DFT results

NbRhPtCu (I-4m2), iron-on-rhodium substitution (FeRh), 1 of 8 replaced
functional: r2SCAN meta-GGA
a-axis length: 3.923 angstrom
lattice constant c: 7.507 angstrom
⟨d_NN⟩ (dopant site, 12-fold coordination): 2.719 angstrom
lattice volume change on a per-atom basis: -0.237 %

Sr5AgZn4 (P4/mmm), (110) slab, 5.4 Å thin film
functional: r2SCAN meta-GGA
remark: doubtful
density of states N(E) averaged over approximately E_F ± 0.2 eV: 0.702 states/eV per atom

SnGe5 (P2_1/m), (010) slab, hydrogen-terminated film, 8.2 Å thick
functional: r2SCAN meta-GGA
nucleus-to-nucleus film thickness excluding hydrogen atoms: 6.356 angstrom
shortest distance between non-H atoms: 2.435 angstrom

InGaAl3Sb5 (Cm)
functional: DFT (PBEsol)
v_L (polycrystal): 4.261 km s⁻¹
aggregate shear-wave velocity V_S: 2.383 km s⁻¹
θ_D from the mean sound velocity: 253.8 K

TiNiZnIn (F-43m), (110) slab, 4.4 Å thin film
functional: WC
density of states N(E) averaged over approximately E_F ± 0.2 eV: 0.998 states/eV per atom

Ba8Bi5Se (I-4), neutral Bi vacancy (site 2 of 2), 28-atom cell
functional: r2SCAN meta-GGA
average displacement of first-nearest-neighbor atoms away from the defect site: 0.132 angstrom
maximum displacement of a host atom from its unrelaxed position: 0.233 angstrom

RbTlC2O6 (R-3), neutral Tl vacancy, 40-atom cell, from the pure elements
functional: DFT-LDA
ΔE_f: 6.5 eV

Mg2Zn4S5Se (Cm), indium-on-zinc substitution (InZn) (site 2 of 4), 1 of 12 replaced
functional: HSE06 hybrid DFT
theoretical largest energy gap near the Fermi level: 2.145 eV
largest atomic spin magnetic moment: 0.242 Bohr magnetons

MgAl2Se4 (I-42m), phosphorus-on-selenium substitution (PSe), 1 of 20 replaced
functional: HSE06 hybrid DFT
substitutional energy: 2.1 eV

Sn6S2SeTe3 (C2/m), polonium-on-tellurium substitution (PoTe) (site 2 of 2), 1 of 9 replaced
functional: PET-MAD-S 1.6 (machine-learned potential)
remark: doubtful: the cells may differ in a second way, such as a distortion that only some of them made, so their differences needn't come from the stated change
substitutional energy: 0.1 eV

LaAu2ZnAl2 (C2/m)
functional: HISS
density of states N(E) averaged over approximately E_F ± 0.4 eV: 0.375 states/eV per atom

Ti2Pt2NiCuAl2 (P-4m2), zinc-on-copper substitution (ZnCu), 1 of 4 replaced
functional: DFT (PBEsol)
density of states N(E) averaged over approximately E_F ± 0.4 eV: 0.593 states/eV per atom

Hf6C5 (R-3m), neutral C vacancy (5-fold site), 33-atom cell
functional: r2SCAN+SOC
density of states N(E) averaged over approximately E_F ± 0.4 eV: 0.332 states/eV per atom

Fe3Co4 (I4/mmm), (001) slab, 9.8 Å thin film
functional: MACE-MPA-0 (machine-learned potential)
surface energy σ: 2.5 J/m2

SrRuGa (P4/nmm)
functional: optB88-vdW
density of states N(E) averaged over approximately E_F ± 0.2 eV: 0.660 states/eV per atom

Hf2Zr2VN5 (C2/m), (100) slab, 13.7 Å thin film
functional: HISS
magnetization M: 0.2 Bohr magnetons per atom

SrAu5Zn (I-4m2), (100) slab, 10.7 Å thin film
functional: r2SCAN meta-GGA
theoretical energy band gap: 0.0 eV

ordered Zr0.375Ti0.625N (F222), phosphorus-on-nitrogen substitution (PN) (site 2 of 5), 1 of 16 replaced
functional: optB86b-vdW
remark: doubtful: it includes the strain energy of another functional's geometry
substitutional energy: 3.8 eV

CdZn4Se4Te (Imm2), (100) slab, 8.2 Å thin film
functional: HSE06 hybrid DFT
theoretical min. direct gap: 2.429 eV

PdNi7Ge2Si6 (Pm), neutral Ni vacancy (next to 4 Ni and 6 Si), 32-atom cell, from the pure elements
functional: r2SCAN meta-GGA
ΔE_f: 2.3 eV

Hf2TaSe4Te2 (P3m1), neutral tantalum vacancy (VTa), 36-site supercell, all Δμ = 0 relative to the elemental phases
functional: HSE06+D3(BJ)
remark: doubtful: it includes the strain energy of another functional's geometry
ΔE_f: 2.1 eV

Pt3AgGa2 (P4/mmm)
functional: DFT (PBEsol)
ΔE_f: -0.4 eV/atom

Cs2La2SSe3 (P3m1)
functional: DFT (PBEsol)
Hill shear modulus: 19.04 GPa
polycrystalline Young's modulus (Hill): 48.46 GPa
elastic tensor component C11: 61.68 GPa
elastic tensor component C12: 24.02 GPa

MgZrZn2 (P4/mmm)
functional: OFR2
density of states N(E) averaged over approximately E_F ± 0.2 eV: 0.512 states/eV per atom
average electron speed at the Fermi level: 5.192 10⁵ m/s

ScPd14Ag (P4/mmm), neutral palladium vacancy (VPd) (site 2 of 5), 32 atoms per supercell
functional: HSE03
density of states N(E) averaged over approximately E_F ± 0.4 eV: 0.874 states/eV per atom

Mg2Cd3HgS6 (Cm), bismuth-on-sulfur substitution (BiS) (next to 3 Cd and 1 Mg), 1 of 18 replaced
functional: SevenNet-l3i5 (machine-learned potential)
substitutional energy: 2.8 eV

Sc4Ni5Zn (P4/mmm)
functional: r2SCAN+rVV10
density of states N(E) averaged over approximately E_F ± 0.4 eV: 0.607 states/eV per atom

TlInTiF6 (Cm), neutral F vacancy (site 1 of 4), 36-atom cell
functional: HSEsol
theoretical largest energy gap near the Fermi level: 2.404 eV
theoretical HOMO-LUMO gap: 0.763 eV
total spin magnetic moment of the cell: 1 Bohr magnetons
largest atomic spin magnetic moment: 0.709 Bohr magnetons

pseudobrookite-type Al2TiO5, chromium-on-titanium substitution (CrTi), 1 of 6 replaced
functional: HSE06 hybrid DFT
theoretical largest energy gap near the Fermi level: 3.162 eV
theoretical HOMO-LUMO gap: 3.162 eV
total spin magnetic moment of the cell: 2 Bohr magnetons
largest atomic spin magnetic moment: 1.728 Bohr magnetons

MgCd2STe2 (Cm), mercury-on-cadmium substitution (HgCd) (site 3 of 4), 1 of 12 replaced
functional: HSE06+SOC
theoretical largest energy gap near the Fermi level: 1.418 eV
theoretical HOMO-LUMO gap: 1.418 eV

BaZnCl4 (Pbcn), (001) slab, 10.2 Å thin film
functional: r2SCAN+D4
E_vac − E_VBM: 8.1 eV

Ta8NiB6 (Amm2), dopants on nearby sites
functional: DFT (PBEsol)
density of states N(E) averaged over approximately E_F ± 0.4 eV: 0.353 states/eV per atom
pair association energy (negative favors association): -0.631 eV